Calculated properties

C4H17MnN3O10S (P-1) by r2SCAN+U+rVV10 → hole effective mass mh* at 2° from [010] 3.3 m₀, mh at 9° to the (100) plane normal 34 m₀
Cs2BaThSe4 (P2/m) by r2SCAN+rVV10 → hole effective mass along b 0.73 m₀, mh at 4° to the (100) plane normal 0.99 m₀, hole mass 4° off the c-axis 1.8 m₀
Rb2KGaAs2 (Ibam) by r2SCAN+rVV10 → c-axis hole effective mass 0.91 m₀, hole effective mass along [100] 1.1 m₀, hole effective mass along b 5.8 m₀
C7H4AgNO5 (P21/c) by r2SCAN+rVV10 → hole effective mass along [100] 1.5 m₀, hole effective mass perpendicular to the ab plane 26 m₀
Nb2VO6 (P42/mnm) by r2SCAN+U → mh* (ab plane) 5.1 m₀, c-axis hole effective mass 3.1 m₀
CuMn3Cl8 (C2/m) by r2SCAN+U+rVV10 → mh* (16° from a) 1.9 m₀, hole effective mass along b 2.4 m₀, effective hole mass along a direction tilted 16° from the normal to the a–b plane 6.0 m₀
ErAl3C3 (P63/mmc) by r2SCAN → mh* (ab plane) 1.1 m₀, c-axis hole effective mass 0.16 m₀
La2ScCrSe6 (P21/c) by r2SCAN → hole effective mass perpendicular to the ab plane 0.24 m₀, hole effective mass along [100] 1.0 m₀, hole effective mass along b 1.3 m₀
FrCoAlF6 (Imma) by r2SCAN+U → hole effective mass along b 11 m₀
KLiPuSe3 (Cmcm) by r2SCAN+rVV10 → c-axis hole effective mass 1.0 m₀, hole effective mass along [100] 1.2 m₀
Fr2LiBr3 (Cmcm) by r2SCAN+rVV10 → c-axis hole effective mass 1.0 m₀, hole effective mass along [100] 5.6 m₀, hole effective mass along b 28 m₀
Er2CF2 (P-3m1) by r2SCAN → mh* (ab plane) 1.6 m₀, c-axis hole effective mass 17 m₀
Sr3GeO5 (I4cm) by r2SCAN → mh* (ab plane) 1.4 m₀, c-axis hole effective mass 35 m₀
C7H11Cl3O (P-1) by r2SCAN+rVV10 → effective hole mass along a direction tilted 10° from the normal to the a–b plane 21 m₀
K4CrPu3S8 (R-3m) by r2SCAN+rVV10 → mh* (ab plane) 40 m₀
C17H19NO2S (Cc) by r2SCAN+rVV10 → hole mass 13° off the c-axis 47 m₀
C9H9ClN2O2 (P-1) by r2SCAN+rVV10 → hole mass 10° off the c-axis 1.6 m₀, hole mass mh at 5 degrees from [1−10] 7.5 m₀, hole mass mh at 11 degrees from [110] 13 m₀
GdBiO3 (R-3) by r2SCAN → mh* (ab plane) 1.9 m₀, c-axis hole effective mass 21 m₀
LiAgCl2 (I-42d) by r2SCAN → mh* (ab plane) 5.3 m₀, c-axis hole effective mass 3.4 m₀
TlIn2AlF6 (P-1) by r2SCAN → hole mass mh at 18 degrees from [111] 0.54 m₀, hole mass mh at 18 degrees from [1−1−1] 1.4 m₀, hole mass mh at 14 degrees from [01−1] 11 m₀
YBiRu2O7 (Imma) by r2SCAN → c-axis hole effective mass 2.7 m₀, hole effective mass along [100] 2.7 m₀, hole effective mass along b 5.5 m₀
high-temperature barium metasilicate by r2SCAN → hole effective mass along [100] 4.5 m₀, hole effective mass along b 5.3 m₀, c-axis hole effective mass 12 m₀
RbMnHP3O10 (C2) by r2SCAN+U → effective hole mass along a direction tilted 23° from the normal to the a–b plane 2.8 m₀, hole effective mass along b 5.6 m₀, hole mass mh at 6 degrees from [10−1] 8.0 m₀
Ba2NpS6 (P42/nmc) by r2SCAN+rVV10 → mh* (ab plane) 1.4 m₀, c-axis hole effective mass 6.8 m₀
Mg3FeCl8 (C2/m) by r2SCAN+U+rVV10 → mh* (3° from a) 19 m₀, hole effective mass along b 48 m₀
CuInP2Se6 (P-31c) by r2SCAN+rVV10 → mh* (ab plane) 2.9 m₀, c-axis hole effective mass 2.1 m₀
Sr3SnBr8 (C222) by r2SCAN+rVV10 → c-axis hole effective mass 1.2 m₀, hole effective mass along [100] 2.0 m₀
CsOsH2Br8 (P-1) by r2SCAN+rVV10 → effective hole mass at 18 degrees from the direction perpendicular to the a–c plane 5.5 m₀, mh* (9° from a) 7.2 m₀, effective hole mass along a direction tilted 9° from the normal to the a–b plane 16 m₀
La2NI2F (Ibam) by r2SCAN+rVV10 → c-axis hole effective mass 1.0 m₀, hole effective mass along b 1.6 m₀, hole effective mass along [100] 3.2 m₀
NaLiMn(CO3)(PO4) (P21) by r2SCAN+U → hole effective mass along b 3.2 m₀, mh at 2° to the (100) plane normal 16 m₀
Na5LiO2Se (P4/mmm) by r2SCAN → mh* (ab plane) 1.9 m₀, c-axis hole effective mass 4.8 m₀
La4Ti5Si4O22 (C2/m) by r2SCAN+U → hole effective mass along b 0.45 m₀, hole effective mass along [100] 6.5 m₀